harmonic transition-state theory on r²SCAN+rVV10//rev-vdW-DF2 predicts that dissociation of adsorbed AlH(CH3)2Br into adsorbed AlH(CH3)2 and an adsorbed Br atom on Al-terminated γ-TiAl(110) (remark: the same calculation in rev-vdW-DF2 missed its lab check on barriers; the barrier may be far too high, as the path may not begin at the reactant's lowest pose; an earlier saddle may be higher; the slab's lower magnetic state isn't used) has a log10 of the backward rate constant in s⁻¹ (300 °C, per site at unit coverages) of 7.3. harmonic transition-state theory on r²SCAN+rVV10//rev-vdW-DF2 gives the dissociation step CH3C(C)CH2(ad) → CH2CC(ad) + CH3(ad) on β-Mo2N(001) with mixed Mo/N termination (remark: the same calculation in rev-vdW-DF2 missed its lab check on barriers; the program warned about an electronic state) a log10 of the backward rate constant in s⁻¹ (300 °C, per site at unit coverages) of 3.2. harmonic transition-state theory on r²SCAN+rVV10//rev-vdW-DF2 gives the reaction Al(hfac)(CH3)* → Al(CH3)* + hfac* on Al-terminated θ-CuAl2(001) (hfac: hexafluoroacetylacetonate) (remark: the same calculation in rev-vdW-DF2 missed its lab check on barriers; the surface itself rearranges; the saddle has no imaginary mode on a rigid slab; the barrier may be too low, as DFT didn't follow the whole path) a log10 of the backward rate constant in s⁻¹ (300 °C, per site at unit coverages) of 3.6. harmonic transition-state theory on rev-vdW-DF2 predicts that the dissociation of adsorbed Al(CH3)Cl2 into adsorbed Al(CH3)Cl and Cl on the Al/Rh-terminated RhAl(110) surface (remark: this method missed its lab check on barriers; no saddle was found on the path) has a log10 of the backward rate constant in s⁻¹ (300 °C, per site at unit coverages) of 12.4 and a log10 of the reaction probability per collision from the gas (300 °C) of 0.0. harmonic transition-state theory on rev-vdW-DF2 gives the reaction (Cp)* → cyclo[CCHCHCHCH]* + H* on Si-terminated tetragonal MoSi2(112) (remark: this method missed its lab check on barriers) a log10 of the backward rate constant in s⁻¹ (300 °C, per site at unit coverages) of 0.1. harmonic transition-state theory on RPBE//rev-vdW-DF2 predicts that the reaction SiClF3* → SiClF2* + F* on Ni/Si-terminated NiSi(010) (axes b < a < c) has a log10 of the backward rate constant in s⁻¹ (300 °C, per site at unit coverages) of -0.6 and a log10 of the reaction probability per collision from the gas (300 °C) of -14.2. harmonic transition-state theory on optB88-vdW//rev-vdW-DF2 predicts that the step in which adsorbed NH3 and adsorbed O react to give adsorbed NH2 and adsorbed OH on Ni(111) (remark: the same calculation in rev-vdW-DF2 missed its lab check on barriers) has a log10 of the backward rate constant in s⁻¹ (300 °C, per site at unit coverages) of 7.5. harmonic transition-state theory on rev-vdW-DF2 predicts that CH3O* → CH3* + O* on the Si-terminated TaSi2(10-12) surface (remark: this method missed its lab check on barriers; the surface itself rearranges; a structure isn't fully relaxed) has a log10 of the backward rate constant in s⁻¹ (300 °C, per site at unit coverages) of -8.2. harmonic transition-state theory on optB88-vdW//rev-vdW-DF2 gives the dissociation of adsorbed AlI3 into adsorbed AlI2 and I on the Al/Co-terminated CoAl(110) surface (remark: the same calculation in rev-vdW-DF2 missed its lab check on barriers; a bond is so stretched that an adsorbate may be little more than its pieces; it probably has a faster way to split) a log10 of the backward rate constant in s⁻¹ (300 °C, per site at unit coverages) of 7.2. harmonic transition-state theory on r²SCAN+rVV10//rev-vdW-DF2 gives Al(C2H5)3* + RuCl2(CO)3* → Al(C2H5)3Cl* + RuCl(CO)3* on RuAl(100) (Al termination) (remark: the same calculation in rev-vdW-DF2 missed its lab check on barriers; a pose with a barely broken bond is lower; only an estimate, as no saddle converged) a log10 of the backward rate constant in s⁻¹ (300 °C, per site at unit coverages) of 6.4. harmonic transition-state theory on r²SCAN+rVV10//rev-vdW-DF2 predicts that TiF3* → TiF2* + F* on the Al-terminated Al3Ti(110) surface (remark: the same calculation in rev-vdW-DF2 missed its lab check on barriers) has a log10 of the backward rate constant in s⁻¹ (300 °C, per site at unit coverages) of 11.6. harmonic transition-state theory on r²SCAN+rVV10//rev-vdW-DF2 predicts that COH(a) → OH(a) + C(a), Al3Ta(110), Al termination (remark: the same calculation in rev-vdW-DF2 missed its lab check on barriers; a lower minimum than the products' lies just after the saddle) has a log10 of the backward rate constant in s⁻¹ (300 °C, per site at unit coverages) of -2.7.